Calculated properties

According to EAM (force field), orthorhombic Pd3 Pt4 (010) (space group Immm, No. 71) (3.9 Å thick layer) has a surface energy of 2.1 J m⁻². According to r²SCAN, tetragonal Ba1 Ca1 Sr4 (110) (space group P4/mmm, No. 123) (13.3 Å thick layer) (remark: doubtful: the cells may differ in a second way, such as a distortion that only some of them made, so their differences needn't come from the stated change) has a surface energy of 0.4 J m⁻². At the r²SCAN level, monoclinic Br1 H1 In1 (001) (space group C2/m, No. 12) (8.9 Å thick layer) shows a surface energy of 0.1 J m⁻². According to PET-OMat-S (machine-learned potential), the (10-11) surface of Pt3Au2 (space group R-3m) (9.7 Å film) has a surface energy of 1.4 J m⁻². According to HSEsol, orthorhombic Nb5 Ti1 (100) (space group Cmmm, No. 65) (4.6 Å thick layer) (remark: doubtful: it includes the strain energy of another functional's geometry) has a surface energy of 2.3 J m⁻². According to MACE-MPA-0 (machine-learned potential), the (010) surface of Na2Cu2CrTe4 (space group C2/m) (7.9 Å film) has a surface energy of 0.3 J m⁻². At the r2SCAN+SOC level, rhombohedral Cd1 Se4 Sn3 (10-10) (space group R-3m, No. 166) (4.8 Å thick layer) (remark: doubtful: it includes the strain energy of another functional's geometry) shows a surface energy of 0.2 J m⁻². According to MACE-MPA-0 (machine-learned potential), orthorhombic As2 Ca1 Hg1 Sr1 (100) (space group Cmc21, No. 36) (8.7 Å thick layer) has a surface energy of 0.8 J m⁻².